First-principles data

Formula  System  Theory  Remark  Result
Ir(cod) adsorbed on Ir(211)  cod: 1,5-cyclooctadiene  RPBE//rev-vdW-DF2  the same calculation in rev-vdW-DF2 missed its lab check  E_f [reference phases: Ir(s), CH4(g), H2(g)] 8.00 eV
cyclo[CH(SiI)CHCHCHCH]* on Ni-terminated δ-Ni2Si(100) (b < a < c setting)  -  optB88-vdW//rev-vdW-DF2  the same calculation in rev-vdW-DF2 missed its lab check  formation energy ΔE_f with respect to gaseous HI, SiH4, CH4 and H2 2.64 eV
HCOO adsorbed on Rh(111) precovered with 4.0 CH3C per nm²  1.01 nm² cell  optB88-vdW//rev-vdW-DF2  the same calculation in rev-vdW-DF2 missed its lab check on clean surfaces  ΔE_f (vs. H2O(g), CH4(g), H2(g)) 0.94 eV; change in adsorption energy relative to the clean surface (positive = weaker binding) -0.04 eV
interstitial oxygen in amorphous indium zinc oxide (In:Zn = 1:5)  at a site where it rests at charge 0 as a peroxide ion, with O bonded to Zn at 2.05 Å, In at 2.39 Å, and O bonded to Zn at 2.03 Å, Zn at 2.22 Å, Fermi level at the conduction band minimum, against ½O2  DD-PBE0  a learned potential made the glass; not checked against measurements, and a related check on crystals missed; a single hole may be bound too weakly; one site in one model  defect formation energy E^f[X^q] for q = -1 0.24 eV
O2 as a molecular interstitial in an amorphous oxide with cation composition Ga:Zn = 1:1  cavity-adjacent position occupied in the 0 charge state by spin-triplet O2, both O atoms uncoordinated by metal, ε_F at the CBM, chemical potential taken from O2 gas  r²SCAN  a learned potential made the glass; not checked against measurements, and a related check on crystals missed; without dispersion; one site in one model  defect formation energy E^f[X^q] for q = 0 0.74 eV; defect formation energy E^f[X^q] for q = -1 0.13 eV; defect formation energy E^f[X^q] for q = -2 -0.36 eV
BH2 adsorbed on the Mo(110) surface precovered with 2.9 × 10^14 (CH3)3CN/cm²  in-plane cell area 1.75 nm²  r2SCAN+rVV10//rev-vdW-DF2  the same calculation in rev-vdW-DF2 missed its lab check on clean surfaces  E_f (vs. BH3(g), H2(g)) -2.58 eV
single water molecule incorporated molecularly or as two hydroxyl groups in amorphous indium gallium zinc oxide (In:Ga:Zn = 1:1:2)  at a site beside a void where it rests at charge 0 as two hydroxyls, with O bonded to Zn at 1.92 Å, Zn at 2.08 Å, In at 2.35 Å, and O bonded to Ga at 1.83 Å, Zn at 1.97 Å, Fermi level at the conduction band minimum, against water vapour  HSE  a learned potential made the glass; not checked against measurements, and a related check on crystals missed; without dispersion; one site in one model  defect formation energy E^f[X^q] for q = 0 -1.42 eV
CH3CHC adsorbed on Si-terminated C54-TiSi2(111)  -  RPBE//rev-vdW-DF2  the same calculation in rev-vdW-DF2 missed its lab check  E_f (vs. CH4(g), H2(g)) 3.73 eV
an N vacancy near the interface of Si3N4 on the polar faces of Al0.25Ga0.75N  5.3 Å into the amorphous Si3N4 from interface 2, the N face, (000-1), of Al0.25Ga0.75N against Si3N4, at a site bonded to 3 Si, Fermi level at the VBM of Al0.25Ga0.75N, against N2 molecules  HISS  one site in one model; includes a wider rearrangement of the stack; not converged with the cell's size; not checked against measurements  E^f (q = +3) -6.86 eV
Ni(acac) adsorbed on Si-terminated NiSi2(111)  acac: acetylacetonate  RPBE//rev-vdW-DF2  the same calculation in rev-vdW-DF2 missed its lab check  ΔE_f [Ni(s), CH4(g), H2O(g), H2(g) reference] 5.50 eV
interstitial oxygen in amorphous gallium zinc oxide (Ga:Zn = 1:5)  peroxide dumbbell when relaxed at charge 0, O–Zn bonds of 1.93/2.08 Å at one end and 1.94/1.98 Å at the other, ε_F at CBM, vs. ½O2  DD-PBE0  a learned potential made the glass; not checked against measurements, and a related check on crystals missed; one site in one model; includes a lasting rearrangement of the glass  defect formation energy E^f[X^q] for q = -2 -2.50 eV
Al(C2H5)Br on the Al/Sc-terminated (111) surface of Al3Sc  -  optB88-vdW//rev-vdW-DF2  the same calculation in rev-vdW-DF2 missed its lab check  ΔE_f [Al(s), HBr(g), CH4(g), H2(g) reference] -1.24 eV
Al(CH3)3F adsorbed on Al-terminated RuAl(100)  -  optB88-vdW//rev-vdW-DF2  the same calculation in rev-vdW-DF2 missed its lab check  ΔE_f [Al(s), CH4(g), HF(g), H2(g) reference] -1.98 eV
CH3C adsorbed on Sc/Si-terminated ScSi(010) (axes c < a < b)  -  RPBE//rev-vdW-DF2  the same calculation in rev-vdW-DF2 missed its lab check  E_f (vs. CH4(g), H2(g)) 2.70 eV
CNC(CH2)NC adsorbed on the Ru(0001) surface precovered with 3.9 × 10^14 CN/cm²  in-plane cell area 1.02 nm²  rev-vdW-DF2  this method missed its lab check on clean surfaces; the layer rearranges into a higher form than its reference, and a lower one may exist  ΔE_f (vs. CH4(g), NH3(g), H2(g)) 5.84 eV; change in adsorption energy relative to the clean surface (positive = weaker binding) 0.59 eV
CH3NC(CH3)(O)NCH3_ads on copper (111)  -  r2SCAN+rVV10//rev-vdW-DF2  the same calculation in rev-vdW-DF2 missed its lab check  formation energy ΔE_f with respect to gaseous CH4, NH3, H2O and H2 5.83 eV